Computed values

Crystal, Case, Theory, Remark, Result
"bare, unpassivated amorphous InGaZnO4", "N atom (bonded to 2 C and Sn, and to Zn of the surface) of intact adsorbed Sn(NMe2)4, coverage 0.86 per nm²", r²SCAN ΔSCF on r²SCAN+rVV10 geometries, "not checked against measurements; one small patch, and a learned potential made the glass", "XPS chemical shift of N 1s relative to nitrogen bonded to 2 C and Sn in gaseous tetrakis(dimethylamino)tin 1.27 eV; N 1s core-level shift in the initial-state approximation, referenced to N bonded to 2 C and Sn in gaseous tetrakis(dimethylamino)tin 2.59 eV; final-state (screening) part of the N 1s shift (relative to N bonded to 2 C and Sn in gaseous Sn(NMe2)4) -1.32 eV"
α-cristobalite SiO2(101) with 4.9 single silanols per nm², "C atom (in C12H31MoN4; bonded to 3 H and C; C-C 1.54 Å; one of 3 alike) of the adsorbed product of the step O-H* + Mo(NtBu)2(NMe2)2 → O-Mo(NtBu)(NHtBu)(NMe2)2*, coverage 0.61 per nm²", r²SCAN ΔSCF on r²SCAN+rVV10 geometries, not checked against measurements; the product may have lower forms, core-level C 1s binding-energy shift (relative to C bonded to 3 H and C in gaseous Mo(NtBu)2(NMe2)2) 0.88 eV; initial-state part of the C 1s shift (relative to C bonded to 3 H and C in gaseous Mo(NtBu)2(NMe2)2) 1.37 eV; final-state (screening) part of the C 1s shift (relative to C bonded to 3 H and C in gaseous Mo(NtBu)2(NMe2)2) -0.49 eV
"fluorinated β-Ga2O3(010), with 11.6 F per nm²", "reaction Ga* + N2H4(g) → Ga(N2H4)* at a top Ga atom (originally bonded to 3 F and 2 O), 1.37 nm² cell", ωB97M-V//r²SCAN+rVV10, "not checked against measurements; the surface is metastable, as it has a lower form", ligand uptake energy (negative = exothermic) -2.19 eV
O/Ir(211) adlayer system with atomic O, 1.09 nm² cell, r²SCAN+rVV10//rev-vdW-DF2, "the surface itself rearranges; a forced packing, past saturation", "integral formation energy per adsorbate at 20.1 nm⁻², referred to gaseous O2 -1.12 eV"